DFT results

Q: What does PBEsol ΔSCF on HSE06 geometries give for a Si atom (bonded to 3 Si at 2.31 to 2.36 Å and 1 Sb at 2.62 Å; bonded to the added Sb; 2.0 Å into the Si from the interface) at a Si dangling bond (backed by two Si and one O) with Sb in place of the Si (charge 0; 0.1 Å into the Si from the interface) in a stack of HfO₂/Si(001) stack (remark: atoms' shifts narrowly missed their lab check; one small model of the interface; the frozen core made Si's shifts 12% too large in test molecules)?
A: The Si 2p binding energy shift with respect to the same atom without the defect is 0.11 eV, the initial-state Si 2p binding energy shift relative to the same atom in the defect-free structure is 0.21 eV and the Si 2p chemical shift due to final-state effects, relative to the same atom in the defect-free system is -0.10 eV.

Q: What does ωB97M-V//r2SCAN+rVV10 give for the ligand transfer F* + AlCl(CH3)2 → CH3* + AlFCl(CH3), which hands CH3 to a top Hf atom (originally bonded to 6 F; already with 2 CH3 in place of as many F) on HfF₄(100) surface (surface area of 1.52 nm² per cell) (remark: r2SCAN+rVV10 missed its lab check on barriers; a lower path may exist; other bonds change too; the barrier may be largely the molecule's release from another site)?
A: The reverse barrier from the adsorbed products is 1.23 eV.

Task: estimate the DD-r2SCAN result for O in an interstitial position neighboring a Zn substitutional in Si (N↑ − N↓ equivalent to 0 μB at q = 0 and 1 μB at q = -1, higher-lying local minimum at q = 0).
Answer: (0/−1) thermodynamic transition level above the valence band edge 0.63 eV and (0/−1) thermodynamic transition level below the conduction band edge 0.51 eV

Q: What does RPBE give for a single Ir adatom at a type-A step edge (square microfacet) of Os(0001) (remark: the same calculation in r2SCAN+rVV10 missed its lab check on metal adatoms)?
A: The E_ads at the step foot (vs. free atom, negative = bound) is -6.942 eV.

Q: What does harmonic transition-state theory on RPBE//rev-vdW-DF2 give for *AlH₂Br → *AlH₂ + *Br over W(110)?
A: The log10 of the rate constant of the forward reaction in s⁻¹ at 200 °C is 4.7, the log10 of the rate constant of the forward reaction in s⁻¹ at 300 °C is 6.1, the log10 of the rate constant of the forward reaction in s⁻¹ at 400 °C is 7.1, the log10 of the backward rate constant in site⁻¹ s⁻¹ at 300 °C and unit coverages is 7.1 and the log10 of the reactive uptake coefficient per gas-surface collision at T = 300 °C is 0.0.

Q: What does HSE give for a Si atom occupying a Zr lattice site neighboring a Sc atom occupying a Zr lattice site in baddeleyite (ZrO₂) (global-minimum configuration found for each charge state) (remark: not checked against measurements)?
A: The change in defect formation energy at -1.5% volumetric strain under hydrostatic deformation, charge state -1, Fermi level at the VBM is 30 meV, the change in defect formation energy at +1.5% volumetric strain under hydrostatic deformation, charge state -1, Fermi level at the VBM is -18 meV, the change in defect formation energy at -2% biaxial strain in the (001) plane for charge state -1, with the Fermi level at the VBM is -280 meV, the change in defect formation energy at +2% biaxial strain in the (001) plane for charge state -1, with the Fermi level at the VBM is 120 meV, the change in defect formation energy at -1% strain under uniaxial stress along [100], charge state -1, Fermi level at the VBM is 3 meV and the change in defect formation energy at +1% strain under uniaxial stress along [100], charge state -1, Fermi level at the VBM is -2 meV.

Task: estimate the r2SCAN ΔSCF result for a Bi substitutional neighboring a B substitutional in Ge (at the measured lattice, charge 0, atom: Ge with 3 Ge at 2.44 to 2.45 Å and 1 Bi at 2.70 Å, 2.7 Å from the defect) (remark: such values missed their lab check; one k-point can split like atoms by about 0.3 eV).
Answer: Ge 2p core-electron binding energy shift (ΔCEBE) relative to the pristine lattice 0.11 eV, initial-state term of ΔEB(Ge 2p) (defective minus perfect crystal) 0.16 eV and final-state contribution to the Ge 2p core-level shift relative to the perfect crystal -0.05 eV

Q: What does RPBE//r2SCAN+rVV10 give for the etch step (*NH)2(*O)Si(OH) + HF(g) → (*NH)2SiF(OH) + *OH (HF breaking the Si-O back bond) on Si₂N₂O (amorphous, surface groups per nm²: 1.7 NH₂, 3.4 OH, 3.4 NH) (attack on the 1.66 Å bond of the Si with pre-reaction bonds to O (1.62, 1.66 Å) and N (1.70, 1.73 Å), in a cell of 1.18 nm²) (remark: r2SCAN+rVV10 missed its lab check on barriers; a higher saddle may lie on the way; its edge-sharing tetrahedra may be unusually reactive; one patch of a glass that a learned potential made; one site of one small amorphous model; the surface is metastable, as it has a lower form)?
A: The energy barrier from the adsorbed reactants to the transition state is 1.85 eV and the transition-state energy minus the sum of the isolated reactant energies is 1.34 eV.

Task: estimate the HSE result for a Mg atom occupying a Ga lattice site neighboring a Hf atom occupying a Ga lattice site in monoclinic Ga₂O₃ (global-minimum configuration found for each charge state) (remark: not checked against measurements).
Answer: formation energy relative to the unstrained crystal at -1.5% hydrostatic volume strain, defect charge 0 181 meV, formation energy relative to the unstrained crystal at +1.5% hydrostatic volume strain, defect charge 0 -179 meV, formation energy at -2% (001) biaxial strain relative to the unstrained crystal, q = 0 325 meV, formation energy at +2% (001) biaxial strain relative to the unstrained crystal, q = 0 -342 meV, change in defect formation energy at -1% strain under uniaxial stress along [100], charge state 0 42 meV and change in defect formation energy at +1% strain under uniaxial stress along [100], charge state 0 -40 meV

Q: What does one-shot HSE06 on r2SCAN+rVV10 orbitals and geometries give for a vacuum-separated ZrO₂ (001) slab containing 6 cation planes and constructed from the non-centrosymmetric orthorhombic structure (space group Pca2_1) (polar axis ∥ c, per 1×2 cell (53 Å²): 2 adsorbed OH⁻ (+P face), 2 adsorbed H⁺ (−P face), 1 Sn_Zr (outermost cation layer, +P face)) (remark: not checked against measurements; sensitive to the arrangement of H; the k-mesh can miss a band edge)?
A: The ionization energy at the positive polar face is 7.58 eV, the ionization potential of the negatively polarized surface is 6.66 eV, the electron affinity χ of the positively poled surface is 3.08 eV, the electron affinity χ of the negatively poled surface is 2.16 eV and the calculated energy band gap (counting any surface states) is 4.5 eV.

Q: What does PBEsol ΔSCF on r2SCAN+rVV10 geometries give for a Ta atom (bonded to 5 N) of intact adsorbed Ta(NMe2)5 on clean α-Al₂O₃(0001) (adsorbed at an areal density of 0.73/nm²) (remark: not checked against measurements; partly dissociated, with a bond stretched by over 18%; at best metastable, as a reacted form is lower; less sure for a transition metal in a compound)?
A: The core-level Ta 4f7/2 binding-energy shift relative to Ta bonded to 5 N in gaseous Ta(NMe2)5 is 1.35 eV.

Task: estimate the HSE06-D3(BJ)//r2SCAN+rVV10 result for the reaction In-O-H* + ZnEt2 → In-O-ZnEt* + C2H6 (next cycle's ligand exchange; following O-H* + InMe3 → O-InMe2* + CH4 and then O-InMe2* + H2O → O-InMe(OH)* + CH4 and then O-InMe(OH)* + H2O → O-In(OH)2* + CH4; the grafted In is bonded to one O and one OH of the surface) on α-cristobalite SiO2(101) with 4.9 single silanols per nm² (1.63 nm² cell) (remark: not checked against measurements; the starting surface has a lower form).
Answer: energy change on reactant adsorption (adsorbed minus separated) -0.76 eV